Computed values

compound & symmetry & functional & result \\
\hline
Co7O2(AsO6)(AsO4) & Imma & r2SCAN+U & volume per atom 11 Å³/atom \\
CePtCuGe$_2$ & P4/nmm & r2SCAN+rVV10 & D$_{calc}$ 9.90 g/cm³; E$_{hull}$ (compound itself excluded from the hull) 0 meV atom⁻¹; energy of cohesion 5.32 eV/atom; density of states at the Fermi level 0.45 per eV per atom \\